{"formula": "cobalt manganese oxide (CoMn2O6)", "sg": "C2/m", "xc": "r²SCAN+U+rVV10", "B/G ratio": 1.60, "P-wave velocity VP [km/s]": 5.53, "transverse sound velocity [km/s]": 3.23, "average sound speed v_avg [km/s]": 3.58, "Debye temperature θD [K]": 490, "theoretical minimum κL [W/mK]": 1.4}
{"formula": "B10Ca5O30Sn4Ti", "sg": "P-1", "xc": "r2SCAN", "B/G ratio": 2.01, "P-wave velocity VP [km/s]": 7.33, "transverse sound velocity [km/s]": 4.01, "average sound speed v_avg [km/s]": 4.47, "Debye temperature θD [K]": 601, "theoretical minimum κL [W/mK]": 1.7}
{"formula": "ordered MoTe0.5Se1.5", "sg": "P3m1", "xc": "r²SCAN+rVV10", "B/G ratio": 1.42, "P-wave velocity VP [km/s]": 3.63, "transverse sound velocity [km/s]": 2.19, "average sound speed v_avg [km/s]": 2.42, "Debye temperature θD [K]": 258, "theoretical minimum κL [W/mK]": 0.57}
{"formula": "Y2V2O7", "sg": "P-1", "xc": "r²SCAN+U", "B/G ratio": 2.85, "P-wave velocity VP [km/s]": 6.41, "transverse sound velocity [km/s]": 3.14, "average sound speed v_avg [km/s]": 3.52, "Debye temperature θD [K]": 430, "theoretical minimum κL [W/mK]": 1.2}